Calculated properties

Within r²SCAN, PtU2C2 (001) (I4/mmm, #139) (top layer Pt, then U) is found to have a work function of 4.48 eV.

Within r²SCAN, Ir2CaO6 (100) (Pnma, #62) (top layer 2 O, then O) is found to have a local moment on the iridium atoms nearest the surface of 0.01 μ_B.

ordered SnTe0.2Se0.8 (010) (C2/m, #12) (top layer Sn5TeSe4, then Sn5TeSe4) was studied in r2SCAN+rVV10, where its work function equals 4.28 eV.

Within r²SCAN, Al4GeO8 (71-1) (C2/m, #12) (top layer Al4GeO8, then Al4GeO8) is found to have an energy of filled surface states above the top of the valence band of 1.21 eV, a bulk CBM minus lowest unoccupied surface-state energy of 0.14 eV and a directionally averaged tensile surface stress of -1.2 N/m.

Within HSE06, terbium at the calcium position (TbCa) in Y2CaS4 (Pnma, #62) (remark: further charges may be stable; 4f levels left out) is found to have an E(0/+) - E_VBM of 2.43 eV and an E_CBM - E(0/+) of 0.03 eV.

Within r2SCAN with HSE06 band edges, Sr on Ag's site in BaAg2PdF6 (C2/m) (remark: further charges may be stable) is found to have a number of unpaired spins in charge state +1 of 0.00 and a number of unpaired spins in charge state 0 of 1.

Within r²SCAN, Be2Ge2As3P (100) (C2, #5) (top layer half a plane of As, then BeGe) is found to have a surface formation energy of 1.06 J/m2.

beta-AlNaO2 (010) (top layer O, then NaAl) was studied in r²SCAN, where its energy of filled surface states above the top of the valence band equals 0.70 eV, its bulk CBM minus lowest unoccupied surface-state energy equals 0.11 eV and its directionally averaged tensile surface stress equals -0.2 N/m.

An electron trapped by its own lattice distortion in RuAsTe (P21/c, #14) was studied in r²SCAN (remark: no self-trapped carrier was found), where its self-trapping energy equals 0.00 eV.

Within r2SCAN+rVV10 with HSE06 band edges, chlorine at the sulfur position (ClS) in HfS2 (R-3m, #166) is found to have an E(0/+) - E_VBM of 1.76 eV and an E_CBM - E(0/+) of 0.02 eV.

Within r²SCAN, a neutral Pd vacancy in LaPd2Ga (Pnma) (Pd-rich) is found to have a formation energy of 1.73 eV.

The (001) surface of Ni3PtSi4 (Pm) (ending in Si over Pt) was studied in r²SCAN, where its work function equals 4.79 eV.

Interstitial Zr in BaZrO3 (I4/mcm) was studied in HSE06 (remark: further charges may be stable), where its E(3+/4+) - E_VBM equals 3.48 eV, its E_CBM - E(3+/4+) equals 1.22 eV, its E(2+/3+) - E_VBM equals 3.97 eV, its E_CBM - E(2+/3+) equals 0.73 eV, its E(0/2+) - E_VBM equals 4.11 eV and its E_CBM - E(0/2+) equals 0.59 eV.

A zirconium self-interstitial (Zr_i) in Zr3La4O12 (P1, #1) was studied in DD-RSH-CAM, where its E(0/+) - E_VBM equals 5.51 eV, its E_CBM - E(0/+) equals 1.06 eV, its E(−/0) - E_VBM equals 5.68 eV, its E_CBM - E(−/0) equals 0.89 eV, its E(2−/−) - E_VBM equals 5.71 eV and its E_CBM - E(2−/−) equals 0.85 eV.

PtBiTeO6 (10-13) (P-31c, #163) (top layer O, then TeO2 and, on the other side, top layer O, then PtO2) was studied in r²SCAN, where its averaged surface energy E_surf equals 0.45 J/m2 and its tensile surface stress averaged over both faces and all in-plane directions equals 1.4 N/m.

Within HSE06, the (010) surface of Ga3BN4 (Cm) (ending in Ga3BN4 over Ga3BN4, from the bulk band edges) is found to have an E_vac − E_VBM of 5.88 eV.